{"compound": "Co3 Nb2 Ru1", "space_group": "#194", "method": "HSE06 hybrid DFT", "calculated band gap [eV]": 0.00}
{"compound": "Al2Si2S5O", "space_group": "Cm", "method": "DFT-LDA", "volume [Å³/atom]": 17.0}